compound; symmetry; functional; result
Mn5Co4Ru; P4/mmm; DFT (r2SCAN); "spectral reflectance R(λ) at 450 nm 55 %; spectral reflectance R(λ) at 550 nm 50 %; spectral reflectance R(λ) at 633 nm 46 %; spectral reflectance R(λ) at 650 nm 46 %"
Sc5Al; P4/mmm, No. 123; DFT (r2SCAN); "bare Drude plasma energy 2.28 eV; smallest principal value of unscreened ħω_p 1.12 eV; lowest plasmon excitation energy 13.33 eV; plasmonic figure of merit −ε′/ε″ at 633 nm 0.09; α_s (opaque sample) 45 %; VLT (10 nm film) 32 %"
MgV4O8F4; P1, No. 1; r2SCAN+U; "conduction-band density-of-states effective mass 6.0 m0; electron effective density of states (Nc) at room temperature 3.7e+20 cm⁻³; energy separation to the next conduction band of the same spin 0.28 eV; effective mass of holes 14 m0; valence band DOS mass 11 m0; N_V (300 K) 9.1e+20 cm⁻³"
Hf3O; R32; DFT (r2SCAN); "average Bader volume per Hf atom 19.6 Å3; average Bader volume per O atom 9.8 Å3"